Simulation summary

Zn/Si co-substituted wurtzite Al0.67Sc0.33N with cation-site fractions of 8.33% Zn and 8.33% Si, unstressed, one Al24Sc16Si4Zn4N48 SQS, uniform polarity inversion across the flat-layer hexagonal state by DFT (r2SCAN) (remark: the same calculation in r2SCAN+rVV10 missed its lab check; real films switch at far lower fields) -> forward-switching intrinsic E_c, from the steepest gradient of the energy–polarization path 14.9 MV/cm, intrinsic E_c from the steepest slope of the path (backward) 14.6 MV/cm
amorphous InGaZnO4 (cooled at 3 K/ps), O atom (bonded to 1 In, 1 Ga and 1 Zn at 1.84 to 2.20 Å) (the lower in coupling of 2 such), defect-free, quenched sample 6 by r²SCAN with semicore states (remark: such values missed their lab check; a learned potential made the glass; the sign means little, as η is near 1) -> ¹⁷O NMR quadrupolar coupling parameter C_Q -2.98 MHz
indium zinc oxide (amorphous, 1 In per 2 Zn), O atom (neighbours Zn at 2.03 Å (which has 5 O), In at 2.14 Å (6 O), Zn at 2.15 Å (4 O), In at 2.19 Å (5 O)), sample 4, generated by quenching, no defect introduced, smeared by 1 eV, energy axis anchored to the peak position measured for ZnO by r²SCAN with half a core hole (remark: such values missed their lab check; a learned potential made the glass) -> oxygen K-edge XAS onset (0.25 Mb cross-section threshold) 531.32 eV, normalized first moment of the O K-edge XAS spectrum over 528–548 eV 538.52 eV, 1st peak energy in O K-XANES (of 3 peaks) 533.6 eV, E_peak (O K-edge XAS, 2nd of 3 peaks) 535.0 eV, O K-edge XANES peak position (peak 3 of 3) 539.3 eV
bare TiC(100), ordered monolayer of the carboxylic acid C13H26O2 (R-COOH → RCOO* + ½ H2, R = dodecyl), 3.57 molecules per nm², 1 per cell by rev-vdW-DF2 -> N_gauche in the tails 0 per cell, average number of molecule–surface bonds 2 per molecule, average O(molecule)–Ti(surface) bond distance 2.06 Å
aluminum fluoride, recoiling F atom, α-AlF3, recoil atom with 2 Al neighbours, 176 atoms, 0 K, launched along [-0.74 -0.26 1 0.58] at 97° to the nearest bonded neighbour, passing 0.1 Å from the F atom 2.9 Å along the track, one 24.8 eV trajectory by r²SCAN molecular dynamics -> distance of the primary knock-on atom (PKA) from its initial position at 339.97 fs 2.84 Å
thermal atomic layer deposition of Cu on Cu(111) using [CuCl]3 and Si2H6, doses: 10 Pa for 2 s then 100 Pa for 10 s, with 5 s purges by a mean-field microkinetic model on rev-vdW-DF2 (worse than guessing on published processes) (remark: this model missed its lab check; growth may be false or begin too cold, as the functionals may put it too far downhill; some by-products' volatility is assumed; unlimited, CVD-like growth from an endless supply of gas; growth counts as unlimited only by its amount, and may be saturated) -> net Cu loading per cycle at T = 200 °C 37 atoms/nm², net Cu loading per cycle at T = 300 °C 42 atoms/nm², net Cu loading per cycle at T = 400 °C 41 atoms/nm²
β-Si3N4(0001) with 6.0 NH2 and 6.0 NH per nm², band of the antisymmetric N-H stretch of weakly hydrogen-bonded NH2 bonded to Si (one mode per cell) at the reacting site before the step N-H* + SiHCl3 → N-SiHCl2* + HCl, 1.5 nm² cell by DFT (PBEsol) (remark: not checked against measurements) -> absolute IR intensity A per cell (E-field perpendicular to the surface) 7.7 km/mol
polar o-HfO2 co-doped with cation-site Y (3.12%) and anion-site F (1.56%), mechanically free, single Hf31YO63F SQS, monodomain, long axis as 1, polarization as 3, sign of P taken from the fluorite reference by hybrid DFT (HSE06) (remark: not checked against measurements) -> piezoelectric tensor element e33 -1.27 C m⁻², piezoelectric tensor element e31 -1.82 C m⁻², piezoelectric tensor element e32 -1.39 C m⁻², piezoelectric tensor element e15 -0.31 C m⁻², piezoelectric tensor element e24 0.53 C m⁻²